Computed values

When AlMg2NbO6 in Fm-3m is calculated with N12-SX, the computed smallest direct gap is 3.435 eV.
We ran r2SCAN+D3(BJ) on MgSe3Zn2 in P-3m1 and found that its computed band gap is 0.25 eV.
When Ni2OSe in Fmmm is calculated with r2SCAN, the formation energy is -0.35 eV per atom.
We ran PBEsol on InO4Rb2Tl in P2/m (biaxially strained by -2% in the (010) plane) and found that its computed band gap is 1.27 eV.
When Mg3ZnO4 in P4/mmm (-4.5% uniaxial strain along [100]) is calculated with rigid-ion Morse (force field), the volume is 9.2 Å³ per atom.
When HfN4NbTi2 in Pmm2 (constrained to the HfZr2NbN4 lattice) is calculated with PBEsol, the electron-phonon coupling constant λ is 0.699 and the electrons' mean free path at 300 K is 2.640 nm.
We ran HSE06 on CrMo2Si in Ama2 and found that its density of states within about 0.4 eV of the Fermi level is 0.421 states/eV per atom, its highest zone-centre vibration of the computed cell is 395.1 cm⁻¹ and its energy of mixing from Mo3Si and Cr3Si in the Pm-3n structure is 55.76 meV/atom.
We ran r2SCAN on Hf6In3MoNb2 in Cmmm (remark: without LO-TO splitting) and found that its highest zone-center phonon frequency is 197 cm⁻¹.
We ran PBEsol on AsPd5Zn in P4/mmm (constrained to the MgPd5As lattice) and found that its lowest optical phonon at the zone centre (negative if imaginary) is 84.75 cm⁻¹.
We ran HSE06 on Br2IK in P63/mmc and found that its computed band gap is 2.98 eV.
We ran PET-OMAD-S+D3(BJ) (machine-learned potential) on Al4SSe3 in Cm (remark: without LO-TO splitting) and found that its highest zone-center phonon frequency is 467 cm⁻¹.
We ran r2SCAN on Br6Cs2FrK3 in C2/m and found that its mean electron effective mass is 0.38 electron masses.